Q: What does PET-OMat-S (machine-learned potential) give for orthorhombic Ir3Ni5 in Cmm2, no. 35 (remark: without LO-TO splitting)?
A: The highest zone-center phonon is 255 cm-1.

Task: estimate the GW (G₀W₀@PBE) result for LiScS2 in P3m1 (on the lattice of LiAlS2).
Answer: calculated band gap 3.4 eV

Task: estimate the rev-vdW-DF2 result for rhombohedral O4Sn3Zn in R3m, no. 160.
Answer: electron effective mass 0.64 m_e

Task: estimate the HSEsol result for tetragonal MgPbSSe in P4/mmm, no. 123 (remark: doubtful: the gap is so narrow that the bands may be crossed or inverted).
Answer: calculated smallest direct gap 0.587 eV

Q: What does hybrid DFT (HSE06) give for cubic Cu3N?
A: The calculated smallest direct gap is 1.630 eV.
When Cu3N (Pm-3m) is measured, the smallest direct gap is 2.22 eV (film, deposited at N2 flow ratio 0.7, 5.0 Pa, Tauc plot).

Q: What does MACE-MPA-0 (machine-learned potential) give for monoclinic BiMn2O7V in Cm, no. 8 (+2% biaxial strain in the (001) plane)?
A: The energy relative to the unstrained cell is 5.755 meV/atom and the mean in-plane stress, positive in tension is 3.511 GPa.

Q: What does MACE-MPA-0 (machine-learned potential) give for Ni6PSn2 in P-62m?
A: The bulk modulus is 139 GPa.

Task: estimate the BLYP result for monoclinic Ni2PdPtSi4 in Pm, no. 6.
Answer: volume 15 Å³/atom

Task: estimate the DFT (PBEsol) result for tetragonal AlAuCl6Na2 in P4/mmm, no. 123.
Answer: formation energy -1.2 eV/atom

Task: estimate the DFT (PBE) result for tetragonal AlInP3Y in I4mm, no. 107.
Answer: volume 21 Å³/atom

Q: What does PET-OMat-S (machine-learned potential) give for monoclinic ordered NbS0.75Te1.25 in Pm, no. 6 (remark: doubtful: it includes the strain energy of another functional's geometry)?
A: The formation energy is -0.6 eV/atom.

Q: What does DFT-LDA give for LiAg2Al in Pm-3m?
A: The calculated band gap is 0.0 eV.

Q: What does DFT-LDA give for rhombohedral AgCo2Cu2 in R-3m, no. 166 (+2.4% biaxial strain in the (0001) plane)?
A: The calculated band gap is 0.0 eV.

Q: What does revPBE give for Na2Mn2PAs in P4mm (spins ferromagnetic)?
A: The magnetic moment is 0.5 μB/atom.

Task: estimate the revTPSS result for tetragonal ordered BaZr0.5Ti0.5O3 in P4/mmm, no. 123 (-1.5% uniaxial strain along [110]) (remark: doubtful).
Answer: hole mass (harmonic mean over directions) 1.224 m_e

Q: What does hybrid DFT (HSE06) give for orthorhombic ordered In2.5Al0.5As2N in Pmm2, no. 25?
A: The calculated band gap is 0.0 eV.

Q: What does MACE-MPA-0+D3(BJ) (machine-learned potential) give for orthorhombic BiLiS6Zr2 in Pmm2, no. 25?
A: The volume is 26 Å³/atom.

Q: What does PBE+D3(BJ) give for trigonal ordered HfSSe0.5Te0.5 in P3m1, no. 156?
A: The density of states within about 0.2 eV of the Fermi level is 0.344 states/eV per atom.

Q: What does r2SCAN+D3(BJ) give for trigonal PtSSe3V in P3m1, no. 156?
A: The volume is 20 Å³/atom.

Q: What does DFT (PBEsol) give for monoclinic Ag2Au3In2Sb3 in C2/m, no. 12 (on the lattice of Au3Ag2In2Bi3)?
A: The mean distance to the nearest neighbour is 2.830 Å and the mean distance from the Sb site to its first shell of neighbours is 3.324 Å.

Task: estimate the DFT (PBE) result for spinel Al2MgS4 (+1% biaxial strain in the (001) plane).
Answer: energy relative to the unstrained cell 0.959 meV/atom and mean in-plane stress, positive in tension 0.789 GPa

Task: estimate the PET-OMat-S (machine-learned potential) result for TlRbNiF4 in I4mm.
Answer: shear modulus (Hill average) 15.76 GPa, Young's modulus (Hill average) 41.31 GPa, elastic constant C11 80.12 GPa, elastic constant C12 27.07 GPa, elastic constant C13 19.65 GPa and elastic constant C33 46.93 GPa

Task: estimate the DFT (PBEsol) result for tetragonal AgI5Li4 in I4/mmm, no. 139 (remark: doubtful: it includes the strain energy of another functional's geometry).
Answer: formation energy -1.2 eV/atom

Task: estimate the DFT-LDA result for trigonal ordered TiSnS3.5Se0.5 in P3m1, no. 156 (-1.2% uniaxial strain along [1-100]).
Answer: energy relative to the unstrained cell 1.312 meV/atom and uniaxial stress, positive in tension -1.721 GPa

Task: estimate the DFT (PBEsol) result for orthorhombic CNb2P in Pmc21, no. 26 (at 4.5 GPa).
Answer: density of states within about 0.2 eV of the Fermi level 0.530 states/eV per atom

Q: What does DFT (PBE) give for trigonal ordered CuIn0.5Ga0.5O2 in P-3m1, no. 164?
A: The density is 6.064 g/cm³, the mean distance to the nearest neighbour is 1.927 Å, the lattice constant a is 3.190 Å, the lattice constant c is 11.68 Å and the mean distance from the Ga site to its 6 nearest neighbours is 2.078 Å.

Task: estimate the RPBE result for bcc Nb.
Answer: elastic constant C44 16.74 GPa
When it is measured, the C44 is 28.7 GPa (bcc, 298 K).

Q: What does DFT (PBEsol) give for SnSi4 in C2?
A: The calculated smallest direct gap is 0.995 eV.

Task: estimate the PET-OMAD-S (machine-learned potential) result for orthorhombic Ag6SnZn in Pmm2, no. 25.
Answer: shear modulus (Hill average) 26.83 GPa and Young's modulus (Hill average) 73.76 GPa

Q: What does DFT (PBEsol) give for tetragonal BaO6PbZr2 in I4mm, no. 107?
A: The calculated smallest direct gap is 3.316 eV.

Task: estimate the PBE+U result for rhombohedral Li2Mn3NiO8 in R-3m, no. 166.
Answer: lattice constant a 5.818 Å and lattice constant c 14.63 Å

Task: estimate the DFT (PBE) result for orthorhombic AuGa4 in Ccce, no. 68.
Answer: formation energy -0.1 eV/atom